DFT results

Within optB88-vdW//r²SCAN+rVV10, an inhibitor layer of 1-octanethiol (bound by OctSH → C8H17S* + ½ H2) on bare (100) face of TiN (1.78 nm² cell) (remark: r2SCAN+rVV10 missed its lab check on layers' densities and losses; the layer may not be full) is found to have a ΔE_rxn per added molecule, 5 → 5.6 nm⁻² of -1.95 eV. Within rev-vdW-DF2, an ordered monolayer of the aminosilane C16H21NSi (O-H* + R-SiMe2(NMe2) → O-SiMe2R* + HNMe2, R = biphenyl-4-yl) on OH-terminated α-quartz SiO2(0001) with 9.7 geminal OH groups per nm² (remark: not checked against measurements; a small difference, which magnifies errors; at one density or more, includes a rearrangement of the surface) is found to have a ΔE_rxn per additional molecule for a coverage change from 1.95 to 2.44 nm⁻² (exothermic if negative) of -0.2 eV and a ΔE_rxn per additional molecule for a coverage change from 2.44 to 3.25 nm⁻² (exothermic if negative) of 1.1 eV. An ordered monolayer of the thiol C12H26S (R-SH → RS* + ½ H2, R = dodecyl) on unmodified copper (100) was studied in BEEF-vdW on rev-vdW-DF2 geometries (remark: not checked against measurements; without the metal adatoms that real thiolates bind; a small difference, which magnifies errors), where its ΔE_rxn per additional molecule for a coverage change from 3.94 to 4.51 nm⁻² (exothermic if negative) equals -2.0 eV and its ΔE_rxn per additional molecule for a coverage change from 4.51 to 5.26 nm⁻² (exothermic if negative) equals -0.4 eV. An ordered monolayer of the sulfonic acid C4H10O3S (R-SO3H → RSO3* + H*, R = butyl, H* on a surface anion) on HfO2(001) (monoclinic, clean surface) was studied in optB88-vdW on rev-vdW-DF2 geometries (remark: not checked against measurements; a small difference, which magnifies errors; at one density or more, includes a rearrangement of the surface), where its ΔE_rxn per additional molecule for a coverage change from 2.53 to 3.79 nm⁻² (exothermic if negative) equals -3.1 eV. Within r²SCAN+rVV10, an inhibitor layer of 1-octanethiol (bound by OctSH → C8H17S* + ½ H2) on bare W(110) slab (1.48 nm² cell) (remark: this method missed its lab check on layers' densities and losses) is found to have a ΔE_rxn per added molecule, 0 → 0.7 nm⁻² of -3.28 eV, a ΔE_rxn per added molecule, 0.7 → 1.3 nm⁻² of -3.37 eV, a ΔE_rxn per added molecule, 1.3 → 2 nm⁻² of -3.02 eV, a ΔE_rxn per added molecule, 2 → 2.7 nm⁻² of -2.83 eV, a ΔE_rxn per added molecule, 2.7 → 3.4 nm⁻² of -2.77 eV and a ΔE_rxn per added molecule, 3.4 → 4 nm⁻² of -3.53 eV. An inhibitor layer of ethanethiol (bound by EtSH → C2H5S* + ½ H2) on bare Ru(0001) slab (1.57 nm² cell) was studied in optB88-vdW//r²SCAN+rVV10 (remark: r2SCAN+rVV10 missed its lab check on layers' densities and losses), where its ΔE_rxn per added molecule, 0 → 0.6 nm⁻² equals -2.42 eV, its ΔE_rxn per added molecule, 0.6 → 1.3 nm⁻² equals -2.30 eV, its ΔE_rxn per added molecule, 1.3 → 1.9 nm⁻² equals -2.24 eV, its ΔE_rxn per added molecule, 1.9 → 2.5 nm⁻² equals -2.17 eV, its ΔE_rxn per added molecule, 2.5 → 3.8 nm⁻² equals -2.11 eV and its ΔE_rxn per added molecule, 3.8 → 4.4 nm⁻² equals -2.11 eV. Within r²SCAN+rVV10 on rev-vdW-DF2 geometries, an ordered monolayer of the sulfonic acid C6H6O3S (R-SO3H → RSO3* + H*, R = phenyl, H* on a surface anion) on bare α-Al2O3(0001) slab (remark: not checked against measurements; a small difference, which magnifies errors) is found to have a ΔE_rxn per additional molecule for a coverage change from 2.56 to 3.41 nm⁻² (exothermic if negative) of -2.5 eV. Within rev-vdW-DF2, an ordered monolayer of the carboxylic acid C13H26O2 (R-COOH → RCOO* + H*, R = dodecyl, H* on a surface anion) on bare monoclinic WO3(001) (remark: not checked against measurements; a small difference, which magnifies errors; at one density or more, protons moved, so the layer isn't quite the equation's product) is found to have a ΔE_rxn per additional molecule for a coverage change from 1.84 to 3.69 nm⁻² (exothermic if negative) of -2.3 eV. Within r²SCAN+rVV10, an inhibitor layer of CF3C2H4SH (bound by CF3C2H4SH → C3H4SF3* + ½ H2) on bare Mo(110) slab (1.54 nm² cell) (remark: this method missed its lab check on layers' densities and losses; its electronic state is in doubt) is found to have a ΔE_rxn per added molecule, 0 → 0.7 nm⁻² of -2.84 eV, a ΔE_rxn per added molecule, 0.7 → 1.3 nm⁻² of -2.91 eV, a ΔE_rxn per added molecule, 1.3 → 2 nm⁻² of -2.84 eV, a ΔE_rxn per added molecule, 2 → 2.6 nm⁻² of -2.87 eV, a ΔE_rxn per added molecule, 2.6 → 3.3 nm⁻² of -2.85 eV and a ΔE_rxn per added molecule, 3.3 → 3.9 nm⁻² of -2.98 eV.